Calculated properties

ZrPdCu4 (No. 216) by r2SCAN => density of states within about 0.2 eV of the Fermi level 0.402 states/eV per atom